First-principles data

bare Al(110), recoil ejection of Al from the surface, kick along the outward normal to the Al atom, which has 11 Al-Al bonds to the surface and lies 1.28 Å below the highest atom, 0.90 nm² cell at 0 K
functional: DFT-r2SCAN
mean length of its Al-Al bonds to the surface before the kick: 2.81 Å
Bader effective charge of the struck aluminum atom before momentum transfer: 0.15 e
mean Bader charge on the bonded Al neighbors before the kick: -0.04 e